We ran DFT (PBEsol) on CsK2F3 [P-3m1] and found that its lowest optical phonon frequency at Γ (imaginary shown as negative) is 58.88 cm-1.

When BeCdSeTe [No. 25] is calculated with HISS, the lowest optical phonon frequency at Γ (imaginary shown as negative) is 72.04 cm-1.

When Ge2Si4Ti3 [No. 21] is calculated with DFT (PBEsol), the lowest optical phonon frequency at Γ (imaginary shown as negative) is 127.0 cm-1.

When Na3CuCl4 [I-42m] is calculated with PET-OMat-S (machine-learned potential), the lowest optical phonon frequency at Γ (imaginary shown as negative) is 47.06 cm-1.